Calculated properties

The reaction Si-CH3 + H2 → Si-H + CH4 of one molecule with one Si-CH3 bond in hydrogenated amorphous SiC with 42 atomic percent hydrogen (simulated as Si40C44H60) (at one 1.88 Å bond picked as typical, with the attacked Si bonded to 4 C, and the leaving C to 3 H and 1 Si at angles of 109°, 112° and 113° to the bond, with the molecule beside it, before it reacts) was studied in r²SCAN+rVV10 (remark: the glass is a bond-switching model), where its distance between the attacked Si and the leaving C equals 1.88 angstrom, its distance of the molecule's attacking hydrogen atom from the attacked silicon atom equals 3.74 angstrom, its distance d(H–H) between the molecule's attacking atom and the atom being transferred equals 0.74 angstrom and its C···H distance (leaving atom to transferred atom) equals 3.53 angstrom.
Within r²SCAN+rVV10, the reaction Si-C + NH3 → Si-NH2 + H-C of one molecule with one Si-C bond in organosilicate glass (SiCOH) with CH2 as a quarter of its bridges (modelled as Si32C16O48H32) (at one 1.84 Å bond picked for a low product, with the attacked Si bonded to 3 O and 1 C, and the leaving C to 2 H and 2 Si at angles of 106°, 111° and 117° to the bond, in the product) (remark: the glass is a bond-switching model) is found to have a distance between the attacked Si and the leaving C of 3.94 angstrom, a distance from the molecule-derived N to the attacked Si site of 1.70 angstrom, a r(N_mol···H_transferred) of 2.76 angstrom and a C···H distance (leaving atom to transferred atom) of 1.09 angstrom.
Within r²SCAN+rVV10, the reaction Si-CH3 + HF → Si-F + CH4 of one molecule with one Si-CH3 bond in organosilicate glass (SiCOH) with CH3/Si = 2/3 (Si27C18O45H54 model) (molecule alongside but not yet reacted, at one 1.83 Å bond between the attacked Si (bonded to 3 O, 1 C) and the leaving C (bonded to 3 H, 1 Si, at 109°, 110° and 113° to the bond), selected for its low transition state) (remark: the glass is a bond-switching model) is found to have a distance between the attacked Si and the leaving C of 1.83 angstrom, a distance from the molecule-derived F to the attacked Si site of 3.52 angstrom, a r(F_mol···H_transferred) of 0.95 angstrom and a C···H distance (leaving atom to transferred atom) of 3.65 angstrom.
Within r²SCAN+rVV10, the reaction Si-C + H2 → Si-H + H-C of one molecule with one Si-C bond in amorphous Si28B24N54C8H10 cell representing SiBCN with 8 at.% H (at one 1.82 Å bond picked for a low transition state, with the attacked Si bonded to 3 N and 1 C, and the leaving C to 1 B and 2 Si at angles of 106° and 133° to the bond, in the product) (remark: the glass is a bond-switching model; other bonds change too; the attacked bond doesn't fully break) is found to have a distance between the attacked Si and the leaving C of 1.98 angstrom, a distance of the molecule's attacking hydrogen atom from the attacked silicon atom of 1.55 angstrom, a distance d(H–H) between the molecule's attacking atom and the atom being transferred of 2.27 angstrom and a C···H distance (leaving atom to transferred atom) of 1.11 angstrom.
Within r²SCAN+rVV10, the reaction Si-CH3 + NH3 → Si-NH2 + CH4 of one molecule with one Si-CH3 bond in organosilicate glass (SiCOH) with one methyl group to each Si (modelled as Si22C22O33H66) (at one 1.84 Å bond picked for a low product, with the attacked Si bonded to 3 O and 1 C, and the leaving C to 3 H and 1 Si at angles of 110°, 112° and 112° to the bond, with the molecule beside it, before it reacts) (remark: the glass is a bond-switching model) is found to have a distance between the attacked Si and the leaving C of 1.84 angstrom, a distance from the molecule-derived N to the attacked Si site of 4.78 angstrom, a r(N_mol···H_transferred) of 1.02 angstrom and a C···H distance (leaving atom to transferred atom) of 6.12 angstrom.
The reaction Si-CH3 + HF → Si-F + CH4 of one molecule with one Si-CH3 bond in a-SiCN:H (39 at.% H, Si36N22C28H54) (precursor complex at one representative site, r(Si–C) = 1.87 Å, first shell of attacked Si: 2 N + 2 C, of leaving C: 3 H + 1 Si, at 107°, 111° and 115° from the C–Si bond) was studied in r²SCAN+rVV10 (remark: the glass is a bond-switching model), where its distance between the attacked Si and the leaving C equals 1.87 angstrom, its distance from the molecule-derived F to the attacked Si site equals 3.09 angstrom, its r(F_mol···H_transferred) equals 1.01 angstrom and its C···H distance (leaving atom to transferred atom) equals 2.51 angstrom.
Within r²SCAN+rVV10, the reaction Si-C + H2 → Si-H + H-C of one molecule with one Si-C bond in hydrogen-free a-SiOC containing 9 at.% carbon (Si42C10O64 cell) (at one 1.89 Å bond picked as typical, with the attacked Si bonded to 3 O and 1 C, and the leaving C to 4 Si at angles of 107°, 114° and 117° to the bond, in the product) (remark: the glass is a bond-switching model) is found to have a distance between the attacked Si and the leaving C of 3.08 angstrom, a distance of the molecule's attacking hydrogen atom from the attacked silicon atom of 1.46 angstrom, a distance d(H–H) between the molecule's attacking atom and the atom being transferred of 1.67 angstrom and a C···H distance (leaving atom to transferred atom) of 1.07 angstrom.
Within r²SCAN+rVV10, the reaction Si-C + NH3 → Si-NH2 + H-C of one molecule with one Si-C bond in amorphous SiOCN with 11% H (modelled as Si40O40N18C10H14) (at one 1.86 Å bond picked as typical, with the attacked Si bonded to 2 O, 1 N and 1 C, and the leaving C to 2 H and 2 Si at angles of 109°, 110° and 112° to the bond, in the product) (remark: the glass is a bond-switching model) is found to have a distance between the attacked Si and the leaving C of 3.11 angstrom, a distance from the molecule-derived N to the attacked Si site of 1.70 angstrom, a r(N_mol···H_transferred) of 2.42 angstrom and a C···H distance (leaving atom to transferred atom) of 1.09 angstrom.
Within r²SCAN+rVV10, the reaction Si-CH3 + NH3 → Si-NH2 + CH4 of one molecule with one Si-CH3 bond in organosilicate glass (SiCOH) with one methyl group to three Si (modelled as Si30C10O55H30) (at one 1.83 Å bond picked for a low transition state, with the attacked Si bonded to 3 O and 1 C, and the leaving C to 3 H and 1 Si at angles of 110°, 111° and 112° to the bond, with the molecule beside it, before it reacts) (remark: the glass is a bond-switching model) is found to have a distance between the attacked Si and the leaving C of 1.88 angstrom, a distance from the molecule-derived N to the attacked Si site of 2.04 angstrom, a r(N_mol···H_transferred) of 1.02 angstrom and a C···H distance (leaving atom to transferred atom) of 2.69 angstrom.
Within r²SCAN+rVV10, the reaction Si-C + HF → Si-F + H-C of one molecule with one Si-C bond in hydrogenated amorphous silicon carbonitride (SiCN:H) with 21% H (modelled as Si46N32C26H28) (at one 1.88 Å bond picked as typical, with the attacked Si bonded to 4 C, and the leaving C to 1 H and 3 Si at angles of 92°, 113° and 137° to the bond, in the product) (remark: the glass is a bond-switching model) is found to have a distance between the attacked Si and the leaving C of 2.47 angstrom, a distance from the molecule-derived F to the attacked Si site of 1.66 angstrom, a r(F_mol···H_transferred) of 1.99 angstrom and a C···H distance (leaving atom to transferred atom) of 1.09 angstrom.